{"formula": "Mn2MoO6Ti", "sg": "P1, no. 1", "xc": "r2SCAN+U", "theoretical min. direct gap [eV]": 1.60}